Calculated properties

Formula	System	Theory	Remark	Result
gas-phase reaction RhCp(CO)(CNMe) → RhCp(CO) + CNMe	CNMe: methyl isocyanide	ωB97M-V//PBE0-D3(BJ)	not checked against measurements; a ground state's spin is unsure	bond dissociation enthalpy at 298 K 213.8 kJ/mol; Gibbs energy of reaction at 298 K and 1 bar 172 kJ/mol; Gibbs energy of reaction at 500 K and 1 bar 141 kJ/mol; Gibbs energy of reaction at 700 K and 1 bar 110 kJ/mol
the gas-phase reaction Ti(OMe)3(OEt) → Ti(OMe)2(OEt) + OMe	-	CCSD(T)//PBE0-D3(BJ)	not checked against measurements	bond dissociation enthalpy at 298 K 398.7 kJ/mol
gas-phase reaction V(iBu)4 → V(iBu)3 + iBu	-	ωB97M(2)//PBE0-D3(BJ)	-	bond dissociation enthalpy at 298 K 196.0 kJ/mol
gas-phase reaction MoEtCl5 → MoCl5 + Et	-	ωB97M(2)//PBE0-D3(BJ)	-	bond dissociation enthalpy at 298 K 67.2 kJ/mol
gas-phase reaction MgCp2(NHMe2) → MgCp2 + HNMe2	-	CCSD(T)//PBE0-D3(BJ)	not checked against measurements	bond dissociation enthalpy at 298 K 51.1 kJ/mol
gas-phase reaction TiF4 → TiF3 + F	-	CCSD(T)//PBE0-D3(BJ)	-	bond dissociation enthalpy at 298 K 552.2 kJ/mol
gas-phase reaction BEt3 → BEt2 + Et	-	r2SCAN-D4//PBE0-D3(BJ)	not checked against measurements	bond dissociation enthalpy at 298 K 381.8 kJ/mol
gas-phase reaction Nb(NH2)5 → Nb(NH2)4 + NH2	-	r2SCAN-D4//PBE0-D3(BJ)	not checked against measurements	bond dissociation enthalpy at 298 K 274.0 kJ/mol